Simulation summary

[r2SCAN+rVV10] pseudomorphic Co on Ag(110): pseudomorphic biaxial strain against an fcc (110) layer at unchanged atomic volume (positive if stretched) = 17.2 %
[transition-state theory on rev-vdW-DF2//r2SCAN+rVV10] amorphous Si₃N₄ with surface densities of 4.3 NH₂ and 4.3 NH per nm², reaction [C5H7O2]* + Hf(NEtMe)4 → NEtMe* + [C5H7O2]Hf(NEtMe)3 (Hf(NEtMe)4 = tetrakis(ethylmethylamido)hafnium) at a full inhibitor layer of acetylacetone (enol) (bound by Hacac + NH2* → C5H7O2* + NH3; 3.4 per nm²), less one molecule per cell,, 10 Pa gas pressure, 1.16 nm² cell (remark: not checked against measurements; crowded by its periodic images; from a constrained structure, not a true saddle; its edge-sharing tetrahedra may be unusually reactive; one patch of a glass that a learned potential made; the final products' energy is unknown; the slab has a lower form; with estimated vibrations): base-10 logarithm of the per-site net rate in s⁻¹ at 150 °C, assuming no competing reactions = -41.7, base-10 logarithm of the per-site net rate in s⁻¹ at 250 °C, assuming no competing reactions = -34.7, base-10 logarithm of the per-site net rate in s⁻¹ at 350 °C, assuming no competing reactions = -29.9
[r2SCAN+rVV10] wurtzite GaN with Mg on 16.7% of the cation sites and Si on 16.7% of the cation sites, (0001) film at -2% biaxial strain, one quasi-random Ga32Mg8Si8N48 cell, single domain (remark: this method missed its lab check): piezoelectric strain coefficient d33,f of a clamped thin film, normal to the film plane = 1.58 pm/V
[B2GP-PLYP-D3(BJ)//ωB97X-D3(BJ)] dissociation of an isolated FeO₂ molecule into FeO and O⁻ upon capture of a free electron (remark: not checked against measurements; a ground state's spin is unsure): thermochemical threshold at 0 K = 2.89 eV
[HSE06] Hf-Au compound HfAu₃ [Pmmn], crystal structure from r2SCAN, cell edges a, c, b in order of increasing length: Sharvin conductance per unit area through the (001) plane = 0.346 ×10¹⁵ S/m², Sharvin conductance per unit area through the (100) plane = 0.475 ×10¹⁵ S/m², Sharvin conductance per unit area through the (010) plane = 0.678 ×10¹⁵ S/m², Sharvin conductance per unit area through the (110) plane = 0.535 ×10¹⁵ S/m², Sharvin conductance per unit area through the (101) plane = 0.445 ×10¹⁵ S/m², Sharvin conductance per unit area through the (011) plane = 0.529 ×10¹⁵ S/m²
[HSE06] La-doped wurtzite Ga₀.₇₅Sc₀.₂₅N with La on 2.08% of cation sites, fully relaxed, single Ga₃₅Sc₁₂LaN₄₈ SQS (remark: the same calculation in r2SCAN+rVV10 missed its lab check): ion-clamped dielectric constant perpendicular to c = 5.39, out-of-plane optical dielectric constant (parallel to c) = 5.51
[transition-state theory on rev-vdW-DF2//r2SCAN+rVV10] W (110), bare, reaction [C4H3N]H* + HfCl4 → [C4H3N]HfCl3* + HCl at a full inhibitor layer of pyrrole (bound by pyrrole → C4H4N* + ½ H2; 4.7 per nm²), 10 Pa gas pressure, 1.48 nm² cell (remark: not checked against measurements; with estimated vibrations): Arrhenius activation energy of the reaction from the adsorbed state at 250 °C = 1.16 eV, common logarithm of the forward reaction rate coefficient (per second, from the adsorbed state) at 250 °C = 0.1, log10 of the reaction probability per surface collision at 250 °C = -12.1
[r2SCAN+rVV10] Ta(NtBu)(NEt2)3 adsorbed on bare monoclinic ZrO2(-111), molecular adsorbate, areal density 0.56 nm⁻² (remark: at best metastable, as a reacted form is lower in r2SCAN+rVV10): d_min(N_ads-Zr_surf) = 2.33 angstrom, d_min(Ta_ads-O_surf) = 2.24 angstrom, maximum change in Ta–N bond length upon adsorption = 0.263 angstrom, maximum change in C–N bond length upon adsorption = 0.029 angstrom, maximum change in C–H bond length upon adsorption = -0.014 angstrom
[ωB97M-V//ωB97X-D3(BJ)] gaseous CuBr2, name: copper dibromide: ΔE_relax (anion, neutral geometry → anion geometry) = -0.04 eV
[harmonic transition-state theory on optB88-vdW//rev-vdW-DF2] CHCC* → CH* + C2* on Si-terminated tetragonal MoSi₂(112) (remark: the same calculation in rev-vdW-DF2 missed its lab check on barriers; the surface itself rearranges; a much lower path may exist): log10 of the forward rate coefficient in s⁻¹ at 200 °C = -9.2, log10 of the forward rate coefficient in s⁻¹ at 300 °C = -5.3, log10 of the forward rate coefficient in s⁻¹ at 400 °C = -2.6, lg(k_rev/s⁻¹) at 300 °C, site-normalised, unit coverages = 1.4
[transition-state theory on rev-vdW-DF2//r2SCAN+rVV10] Ru (0001), bare, reaction [C2H5O]* + HfI4 → I* + [C2H5O]HfI3 at a full inhibitor layer of ethanol (bound by EtOH → C2H5O* + ½ H2; 5.7 per nm²), 10 Pa gas pressure, 1.57 nm² cell (remark: not checked against measurements; a lower path may exist; from a constrained structure, not a true saddle; the top may be a constrained point on the way into the layer; with estimated vibrations): common logarithm of the forward reaction rate coefficient (per second, from the adsorbed state) at 250 °C = 1.5
[ωB97M-V//ωB97X-D3(BJ)] gaseous Zr(vinyl)3, name: trivinylzirconium (remark: not checked against measurements; a ground state's spin is unsure): adiabatic electron affinity including structural rearrangement of the anion = 0.34 eV
[r2SCAN ΔSCF on r2SCAN+rVV10 geometries] SiO₂ (amorphous, dried, strained and exposed Si, free OH: 1.4/nm²), S atom (in C2H5S; bonded to C, and to Si of the surface; accepting an H bond from O) of reacted EtSH (split into C2H5S (on Si) and H (on O)), adsorbate coverage of 0.69 per nm² (remark: its lab check passed, but had no case like this; one small patch, and a learned potential made the glass; the surface is metastable, as it has a lower form; other products may be lower): S 2p3/2 core-level binding energy (CLBE, from the surface's pre-adsorption vacuum level, aligned to one measured peak) = 168.22 eV
[r2SCAN+rVV10] borophosphosilicate glass with three B and two P to 14 Si (modelled as Si28B6P4O75), one Xe atom, at one cell's lowest site, centred 2.97 Å from the nearest atom of the undisturbed glass, closest contact Xe to O 3.24 Å (remark: not checked against measurements; the glass is a bond-switching model): insertion energy (from the gas phase, negative when bound) = -0.26 eV, ZPE term in the dissolution energy = 0.01 eV
[PBE0-D3(BJ)//ωB97X-D3(BJ)] the gas-phase dissociative ionization e⁻ + TeEt2 → TeEt + C2H5⁺ + 2 e⁻ (remark: not checked against measurements): thermochemical threshold at 0 K = 10.26 eV
[a collision-limit estimate on PBE0-D3(BJ)] gas-phase reaction BBr3(NMe3) → BBr3 + NMe3 (remark: not checked against measurements): log10 of the upper-bound first-order rate constant (s⁻¹) in the high-pressure limit at 200 °C = 4.6, log10 of the upper-bound first-order rate constant (s⁻¹) in the high-pressure limit at 300 °C = 7.1, log10 of the upper-bound first-order rate constant (s⁻¹) in the high-pressure limit at 400 °C = 8.9
[LAK on r2SCAN geometries] a-InGaZnO (In:Ga:Zn = 10:1:1), In atom (neighbours O at 2.09, 2.13, 2.15, 2.23 and 2.27 Å; H at 1.98 Å; nearest metal In at 3.12 Å; 1.98 Å from the defect) at interstitial H (charge -1; as H on metal; nearest metals In at 2.0 Å, In at 2.0 Å, In at 2.5 Å, In at 3.0 Å and Zn at 3.1 Å) (remark: such values missed their lab check, which had only other elements; a learned potential made the glass; usually not the lowest form at this charge): ¹¹⁵In NQCC (C_Q) = 193 MHz, electric field gradient asymmetry parameter = 0.38
[r2SCAN-D4//ωB97X-D3(BJ)] electron-impact ion-pair formation from gas-phase ZrI₃ giving ZrI₂⁺ and I⁻ (remark: not checked against measurements): thermochemical threshold at 0 K = 7.70 eV
[transition-state theory on r2SCAN+rVV10] TiN(111) with a full monolayer of O at the next-layer N lattice sites and 1/3 ML H bonded to O, tetrakis(dimethylamido)hafnium adsorbed on a full inhibitor layer of trimethoxy(propyl)silane (bound by Si(nPr)(OMe)3 + H* → SiC5H13O2* + CH4O; 1.8 per nm²), in-plane cell area 1.62 nm² (remark: not checked against measurements; with estimated vibrations): Arrhenius activation energy for molecular desorption (250 °C) = 0.88 eV, log10 of the frequency factor for molecular desorption in s⁻¹ at 250 °C = 19.1, 150 °C rate constant for desorption as the intact molecule, as log10(k/s⁻¹) = 8.6, 250 °C rate constant for desorption as the intact molecule, as log10(k/s⁻¹) = 10.7, 350 °C rate constant for desorption as the intact molecule, as log10(k/s⁻¹) = 12.0
[HSE06] Y-doped wurtzite Al₀.₈₃Sc₀.₁₇N with Y on 2.08% of cation sites, fully relaxed, single Al₃₉Sc₈YN₄₈ SQS (remark: this method missed its lab check): calculated band gap (counting any defect levels) = 5.08 eV
[ωB97M-V//ωB97X-D3(BJ)] gaseous AlH2(OH), name: dihydrido(hydroxo)aluminium: ΔE for cation relaxation from the neutral equilibrium structure = -0.55 eV
[r²SCAN] Bi segregant at the Al-terminated Cu(111)/α-Al₂O₃(0001) coincidence interface, Cu replaced by a solute atom 0.9 Å from the interface, coverage one solute per 0.72 nm², 13 and 4 surface cells matched, relative rotation 13.9°, Al₂O₃ strained -4.2% and -4.2% (remark: not checked against measurements; an idealized interface, with no sites tried inside the Al2O3; the cell's two interfaces act on each other across the thin layer): segregation energy relative to a substitutional site in bulk Cu (negative = favorable segregation) = -1.38 eV
[ωB97M-V//r2SCAN+rVV10] a-Al₂O₃ with an OH site density of 7.2 sites/nm², reaction O-H* + PH3 → O-PH2* + H2, in-plane cell area 1.11 nm² (remark: r2SCAN+rVV10 missed its lab check on barriers; one patch of a glass that a learned potential made; other bonds change too; the slab has a lower form): ΔE‡ relative to the separated reactants = 2.04 eV
[harmonic transition-state theory on RPBE//rev-vdW-DF2] breakup of surface-bound CH₃CH(CH₃)O into surface-bound CH₃C(CH₃)O and H fragments on (021)-oriented, Si-terminated C49 TiSi₂ (crystal axes chosen so that a < c < b) (remark: the surface itself rearranges): lg(k_rev/s⁻¹) at 300 °C, site-normalised, unit coverages = 6.1